diffusion of the pair of substitutional Cu and a vacancy on Si sites along the Σ11 (113)[1-10] symmetric tilt grain boundary in fluorite NiSi2
functional: RPBE
remark: not checked against measurements
ΔE_seg (reference: same defect in bulk NiSi2, negative = segregation favored): -0.09 eV